DFT results

a regular Si-O bond adjacent to the HfO₂/Si(001) interface (0.4 Å into the Si from interface 1, the upper (001) face of Si against HfO2, total charge 0, reaction: among the atoms of Si-O + HF, a step that breaks Si-O, Hf-O, O-Hf, O-H, Hf-F, Hf-O, O-Hf, Hf-O and Hf-F and forms Si-F, O-H, O-Hf, O-Hf, Hf-O, Hf-O and O-Hf) was studied in r2SCAN (remark: one path at one site in one model; a more direct path may be much lower; may include a change elsewhere in the stack; only H's modes are counted, with one too many at the saddle; not checked against measurements), where its zero-point correction to the forward barrier (with hydrogen) equals -0.067 eV, its zero-point correction to the forward barrier (with deuterium) equals -0.047 eV, its zero-point correction to the reverse barrier (with hydrogen) equals -0.082 eV, its zero-point correction to the reverse barrier (with deuterium) equals -0.058 eV, its zero-point correction to the reaction energy (with hydrogen) equals 0.016 eV and its zero-point correction to the reaction energy (with deuterium) equals 0.011 eV.